1. low-density a-InGaZnO4 (ρ = 4.75 g/cm³), In atom (neighbours O at 2.12, 2.16, 2.18 and 2.31 Å; nearest metal Ga at 3.01 Å; 2.99 Å from the defect) with the most spin in its sphere at an O vacancy holding one H (charge 0; as H on metal; the missing O was bonded to 3 In; nearest metals In at 2.3 Å, In at 2.3 Å, In at 3.0 Å, Zn at 3.2 Å and Ga at 3.2 Å): HSE06 on r2SCAN geometries (remark: a learned potential made the glass; this form is never the stable one in HSE06) s-channel spin population in the atom's projector augmented-wave sphere 0.201 electrons, p contribution to the atom's net spin in its projector augmented-wave (PAW) sphere 0.076 electrons, l = 2 spin population in the atom's PAW augmentation sphere 0.005 electrons